Simulation summary

adsorbate-free Cu (111) facet, surface Cu atom (bonded to 9 Cu, and to Si of the adsorbate; level with the adsorbate-free surface's top heavy atom; one of 3 alike) beside reacted SiCl2 (split into ClSi (on Cu) and Cl (on Cu)), coverage 1.14 × 10¹⁴ cm⁻²
functional: r2SCAN+rVV10
remark: other products may be lower
shortest bond length Cu-Cu: 2.47 Å
longest bond length Cu-Cu: 2.65 Å
bond length Cu-Si (to the adsorbate): 2.25 Å

diamond cubic Si (space group Fd-3m), interstitial Os, charge -1, spin 1/2, about D2d symmetry, nucleus: Os with 10 Si at 2.46 to 2.71 Å, part of the defect and with the most spin
functional: PBEsol on HSE06 geometries
remark: transition-metal guests' couplings missed their lab check; much of the isotropic part may be the PAW potential's error; the PAW potential made test molecules' isotropic parts too large; the orbital term is left out, and may be large; the isotropic part lacks core polarization
isotropic ¹⁸⁹Os hyperfine coupling a: -47.6 MHz

4H-SiC (space group P63mc), Cu on Si's site, 4H polytype, charge +1, spin 1, on the hexagonal site of Si, about C1 symmetry, nucleus: Si with 4 C at 1.86 to 1.89 Å, 1.86 Å from the atom with the most spin
functional: PBEsol on HSE06 geometries
remark: rough, as it's sensitive to the k-mesh; the isotropic part lacks core polarization
isotropic ²⁹Si hyperfine coupling a: 5.31 MHz
axial ²⁹Si hyperfine coupling b (A∥ = a + 2b): -0.58 MHz

amorphous InGaZnO4 (cooled at 3 K/ps), 24 Zn atoms, defect-free, quenched sample 5
functional: r2SCAN
remark: such values missed their lab check; a learned potential made the glass
mean size of the quadrupole coupling C_Q of ⁶⁷Zn (over all): 21.9 MHz
mean size of the quadrupole coupling C_Q of ⁶⁷Zn (over the 15 bonded to 4 O): 23.0 MHz
mean size of the quadrupole coupling C_Q of ⁶⁷Zn (over the 9 bonded to 5 O): 19.9 MHz

gaseous SiF3(OH), name: trifluoro(hydroxy)silane
functional: r2SCAN-D4//ωB97X-D3(BJ)
remark: not checked against measurements
vertical ionization energy: 13.21 eV
adiabatic ionization energy: 12.57 eV

the gas-phase reaction Ti(C5Me5)(OiPr)3 → Ti(C5Me5)(OiPr)2 + OiPr
functional: a collision-limit estimate on r2SCAN-D4//PBE0-D3(BJ)
remark: not checked against measurements
log10 of an upper bound on the high-pressure rate constant in s⁻¹ (200 °C): -20.6
log10 of an upper bound on the high-pressure rate constant in s⁻¹ (300 °C): -13.3
log10 of an upper bound on the high-pressure rate constant in s⁻¹ (400 °C): -8.2

amorphous WO3 with 4.1 OH per nm² (a model of tungsten's native oxide), bis(2,4-dimethylpentadienyl)ruthenium adsorbed, 1.46 nm² cell
functional: transition-state theory on r2SCAN+rVV10
remark: not checked against measurements; one patch of a glass that a learned potential made
Arrhenius activation energy of molecular desorption (250 °C): 1.07 eV
log10 of the prefactor of molecular desorption in s⁻¹ (250 °C): 17.9
log10 of the rate constant of molecular desorption in s⁻¹ (150 °C): 5.2
log10 of the rate constant of molecular desorption in s⁻¹ (250 °C): 7.6
log10 of the rate constant of molecular desorption in s⁻¹ (350 °C): 9.3
log10 of the rate constant of molecular desorption in s⁻¹ (450 °C): 10.4

an O vacancy in amorphous In-Ga-Zn oxide (In:Ga:Zn = 4:2:3), mean over samples, Fermi level at the conduction band minimum, against ½O2
functional: DD-PBE0
remark: a learned potential made the glass; not checked against measurements
formation energy at the most stable site (charge +2): 2.59 eV
formation energy at the most stable site (charge 0): 2.44 eV

hydroxyl-covered anatase TiO2(001) with a terminal OH density of 4.7 × 10¹⁴ cm⁻², surface O atom (bonded to H and 2 Ti, and to Mo of the adsorbate; 1.3 Å below the adsorbate-free surface's top heavy atom) beside the adsorbed product of the step O-H* + MoO2Cl2 → O-MoO2Cl* + HCl, coverage 0.78 × 10¹⁴ cm⁻²
functional: r2SCAN ΔSCF on r2SCAN+rVV10 geometries
remark: its lab check passed, but had no case like this; the real surface's full reconstruction is left out; the product may have lower forms
core-level O 1s binding energy (from the vacuum level of the adsorbate-free surface, calibrated to one measured line): 537.06 eV
core-level O 1s binding-energy shift (relative to the substrate's own line): 1.40 eV
initial-state part of the O 1s shift (relative to the substrate's own line): 0.36 eV
final-state (screening) part of the O 1s shift (relative to the substrate's own line): 1.04 eV

gaseous AlH
functional: PBE0-D3(BJ)
dipole moment: 0.12 D
HOMO energy: -5.83 eV
calculated HOMO-LUMO gap: 4.01 eV
zero-point energy: 9.8 kJ/mol
standard entropy at 298 K: 188 J/(mol K)
harmonic wavenumber of the strongest infrared band: 1635 cm-1

bare C54-phase TiSi2(001), surface Si atom (bonded to Ti, and to 2 O of the adsorbate; 0.7 Å above the adsorbate-free surface's top heavy atom) beside reacted RuO4 (split into O3Ru (on Si and Ti) and O (on Si and Ti)), coverage 0.64 × 10¹⁴ cm⁻²
functional: r2SCAN on r2SCAN+rVV10 geometries
remark: the thin slab distorts; the surface is metastable, as it has a lower form; other products may be lower
Bader charge of Si (ground state): 1.21 e
Bader charge of Si (with the core hole, counting its charge): 0.96 e

dissociation of adsorbed Si2H6 into SiH3SiH2* and H* on Si-terminated t-MoSi2(112) (tetragonal)
functional: RPBE//rev-vdW-DF2
remark: not checked against measurements
reaction energy (each species adsorbed separately): -1.17 eV

B20 RuSi, Cl substitutional on Si
functional: r2SCAN
Bader charge of the Cl atom (defect charge +1): -0.46 e
Bader charge of the Cl atom (defect charge 0): -0.47 e

amorphous In-Ga-Zn-O (In:Ga:Zn = 1:1:4), O atom (bonded to 2 In, 1 Ga and 1 Zn; 2.78 Å from the defect) at interstitial H (charge -1; as H on metal; nearest metals Zn at 1.7 Å, In at 2.0 Å, Zn at 2.4 Å, Zn at 3.1 Å and Ga at 3.3 Å)
functional: r2SCAN
remark: such values missed their lab check; a learned potential made the glass; usually not the lowest form at this charge
quadrupole coupling C_Q of ¹⁷O: -1.78 MHz
field-gradient asymmetry η: 0.87

Al2O3 on GaAs(001) with Ga termination, Al atom (bonded to 5 O at 1.82 to 1.93 Å; 6.4 Å into the amorphous Al2O3 from the interface) in a stack
functional: r2SCAN ΔSCF on HSE06 geometries
remark: atoms' shifts narrowly missed their lab check; one small model of the interface; the frozen core made Al's shifts 12% off in test molecules
core-level Al 2p binding-energy shift (relative to the mean line inside the amorphous Al2O3): 0.89 eV

a Si vacancy near the interface of SiO2 on Si0.75Ge0.25(001) strained to Si, 3.3 Å into the Si0.75Ge0.25 from interface 2, at a site bonded to 1 Ge + 3 Si
functional: HISS
remark: one site in one model; a metastable level in HSE06; the defect moves or rebonds away from this site; a nearby site is lower; a lower state of another sort isn't counted; not converged with the cell's size; the same calculation in HSE06 missed its lab check
transition level above valence band of Si0.75Ge0.25 (+2/+1): 0.02 eV

reaction Co(acac)3* + H* → Co(acac)2* + Hacac* on Co/Si-terminated CoSi(100), Hacac: acetylacetone (enol), acac: acetylacetonate
functional: harmonic transition-state theory on rev-vdW-DF2
remark: this method missed its lab check on barriers; the saddle is only one stage's, and another may be higher; DFT didn't follow the whole path
log10 of the forward rate constant in s⁻¹ (200 °C, per site at unit coverages): 3.6
log10 of the forward rate constant in s⁻¹ (300 °C, per site at unit coverages): 5.3
log10 of the forward rate constant in s⁻¹ (400 °C, per site at unit coverages): 6.5
log10 of the backward rate constant in s⁻¹ (300 °C, per site at unit coverages): -6.6

amorphous In-Ga-Zn-O (In:Ga:Zn = 2:2:1), 11 O atoms (those within 4 Å of the defect) at interstitial H (charge -1; as H on metal; nearest metals Ga at 1.6 Å, In at 2.5 Å, Zn at 3.3 Å, Zn at 3.3 Å and In at 3.3 Å)
functional: r2SCAN
remark: not checked against measurements; a learned potential made the glass; usually not the lowest form at this charge; without the cell's charged background, about 0.2 eV higher per unit of positive charge
mean initial-state O 1s binding-energy shift (relative to the same atoms without the defect): -0.10 eV

splitting of SiH3N(CH3)2* into N(CH3)2* and SiH3* on the TaSi2(10-12) surface with silicon as the outermost layer
functional: RPBE//rev-vdW-DF2
remark: not checked against measurements
reaction energy (each species adsorbed separately): -0.17 eV

wurtzite AlN with 25% Y on the cation sublattice, σ = 0, monodomain, single SQS configuration, Al36Y12N48
functional: PBEsol
remark: not checked against measurements
piezoelectric constant e33: 2.05 C/m²
piezoelectric constant e31: -0.79 C/m²
piezoelectric constant e15: -0.42 C/m²
piezoelectric constant e31,f of a clamped film: -1.80 C/m²

hydroxylated (101) face of α-cristobalite (SiO2) bearing 4.9 Q³ silanols per nm², etch step (*O)3Si(SH) + HF(g) + H2O(g) → (*O)2SiF(SH) + *OH + H2O(g) (HF breaking the Si-O back bond, with H2O as the proton's relay), 1.63 nm² surface cell
functional: transition-state theory on HSE06-D3(BJ)//r2SCAN+rVV10 with a ωB97M-V cluster correction
remark: r2SCAN+rVV10 missed its lab check on barriers; the products lie above the transition state
log10 of the rate constant of crossing the barrier in s⁻¹ (from the adsorbed state, 25 °C): -11.6
log10 of the rate constant of crossing the barrier in s⁻¹ (from the adsorbed state, 250 °C): -1.1
log10 of the rate constant of crossing the barrier in s⁻¹ (from the adsorbed state, 600 °C): 4.6

SiO2/Si(001), model's only Si atom bonded to three O and one H in the amorphous SiO2 in a stack
functional: PBEsol on HSE06 geometries
remark: atoms' shifts narrowly missed their lab check; one small model of the interface; the frozen core made Si's shifts 12% too large in test molecules; includes this model's interface dipole
initial-state Si 2p binding-energy shift (relative to the mean line inside the Si): 0.91 eV

carbon dangling bond with three silicon back bonds near the interface between SiO2 and the polar surfaces of 4H-SiC, 0.8 Å into the 4H-SiC from interface 2, the C face, (000-1), of 4H-SiC against SiO2, total charge 0, reaction: C-H → bare C + H in a nearby bond
functional: HSE06
remark: one path at one site in one model; this method missed its lab check
forward barrier: 3.64 eV
reverse barrier: 0.16 eV
reaction energy (final less initial state): 3.48 eV

gas-phase dissociative electron attachment e⁻ + PMe2(iPr) → PMe2⁻ + iPr
functional: B2GP-PLYP-D3(BJ)//ωB97X-D3(BJ)
remark: not checked against measurements
thermochemical threshold energy at 0 K: 2.32 eV